TaNb$_4$ZrN$_6$ in P3m1, no. 156
functional: PBEsol
mean atomic volume: 10.7 A^3/atom

NiCo$_2$RuSi$_8$ in R3m, no. 160, ε_[1$\bar{1}$00] = -1%, uniaxial
functional: PBE
mean atomic volume: 13.5 A^3/atom

Zn$_3$MgSe$_2$Te$_2$ in P3m1, no. 156, +1.6% biaxial strain parallel to (0001)
functional: PET-OMat-S (machine-learned potential)
mean atomic volume: 28.2 A^3/atom

SnPbCa$_2$O$_6$ in Pmm2, no. 25, in the unit cell of Ca$_2$TiSnO$_6$
functional: WC
remark: doubtful
harmonic mean of the directional hole effective masses: 1.978 mₑ

tetragonal CuSmBiO4 in I4mm, +2.4% uniaxial strain parallel to [100]
functional: PBE
mean atomic volume: 14.1 A^3/atom

Hf5CuSn3 in P63/mcm, +1% biaxial strain in the (0001) plane
functional: SevenNet-0 (machine-learned potential)
total energy per atom referenced to zero strain: 2.408 meV per atom
average in-plane normal stress (+ tensile, − compressive): 1.846 GPa

AlInSc$_2$N$_4$ in P4/mmm, no. 123
functional: PET-OMat-S+D3(BJ) (machine-learned potential)
frequency of the lowest Γ-point optical mode (negative values denote imaginary frequencies): -73.18 cm^-1

BiPbSbTe$_4$ in I$\bar{4}$m2, no. 119, pressure: 4 GPa
functional: r2SCAN
volume change: -8.153 %

CoRuMo$_2$ in P3m1, no. 156
functional: r2SCAN
density of states within about 0.2 eV of the Fermi energy: 0.811 states/eV per atom
avg. Fermi velocity v$_F$: 4.061 10⁵ m/s
degree of spin polarisation around E$_F$: -12.89 %
maximum spin magnetic moment on a single atom: 1.559 μB

TaNbP2 in P-3m1
functional: SevenNet-0 (machine-learned potential)
mean atomic volume: 16.1 A^3/atom

SnPbSSe in Pm, no. 6, -2% biaxial strain parallel to (001)
functional: LDA
harmonic mean of the directional hole effective masses: 0.308 mₑ

Al$_6$Co$_6$Ti in P6/mmm, no. 191
functional: PBEsol
mean atomic volume: 12.5 A^3/atom

TaHfCSi in R3m, no. 160, +2.4% biaxial strain parallel to (0001), zero out-of-plane strain
functional: PBE
density of states within about 0.2 eV of the Fermi energy: 0.703 states/eV per atom
avg. Fermi velocity v$_F$: 3.704 10⁵ m/s
total energy per atom referenced to zero strain: 18.74 meV per atom
average in-plane normal stress (+ tensile, − compressive): 8.071 GPa

monoclinic hafnium oxide in P2$_1$/c, no. 14
functional: HSE06@PBE
calculated bandgap energy: 5.92 eV
observed: band gap 5.8 eV (monoclinic)

TiWSi$_2$ in Imm2, no. 44, ε_[001] = +0.5%, uniaxial
functional: PBEsol
maximum distance from W to its first-shell neighbors: 3.083 Å
mean lateral strain ε$_{lat}$: -0.134 %

TiHfSSe$_3$ in P3m1, no. 156, ε_[11$\bar{2}$0] = +1.5%, uniaxial
functional: PBE+D3(BJ)
calculated bandgap energy: 0.00 eV

Ru$_4$NbTa$_3$ in Pmmm, no. 47
functional: r2SCAN
density of states within about 0.2 eV of the Fermi energy: 0.796 states/eV per atom

rhombohedral SnHfZn2O6 in R3, pressure: 16 GPa
functional: PBEsol
frequency of the lowest Γ-point optical mode (negative values denote imaginary frequencies): 117.3 cm^-1
average ε$_∞$: 4.547
long-wavelength index of refraction (isotropic average): 2.132
birefringence (n$_e$ − n$_o$): -0.057

Ni$_2$PtFe in Pmmm, no. 47
functional: PBEsol
density of states within about 0.2 eV of the Fermi energy: 1.047 states/eV per atom
avg. Fermi velocity v$_F$: 2.723 10⁵ m/s
degree of spin polarisation around E$_F$: -51.44 %
maximum spin magnetic moment on a single atom: 2.793 μB

PbSiPAs in R3m, at 8 GPa
functional: rev-vdW-DF2
volume change: -10.75 %

Al$_3$Ga$_2$As$_5$ in I$\bar{4}$m2, no. 119
functional: CHGNet 0.3.0 (machine-learned potential)
mean atomic volume: 23.7 A^3/atom

rhombohedral Sb in R-3m, +2% biaxial strain in the (0001) plane
functional: PBEsol
lattice parameter along the a axis: 4.413 Å
cell length c: 10.82 Å
mass density: 6.651 g/cm³
average nearest-neighbor distance: 2.957 Å
minimum distance from Sb to its nearest neighbors: 2.957 Å
maximum distance from Sb to its first-shell neighbors: 3.304 Å
observed: unstrained Sb (trigonal, R-3m): a = 4.307, c = 11.273 Å; unstrained Sb (α, R-3m): density 6.68 g/cm³

Co$_7$Ta in P4/mmm, no. 123, in the unit cell of MnCo$_7$
functional: PBEsol
remark: doubtful
density of states within about 0.2 eV of the Fermi energy: 1.124 states/eV per atom
degree of spin polarisation around E$_F$: -32.09 %

In$_3$GaO$_6$ in Pm, no. 6
functional: PBEsol
minimum distance from O to its nearest neighbors: 1.852 Å
maximum distance from O to its first-shell neighbors: 2.287 Å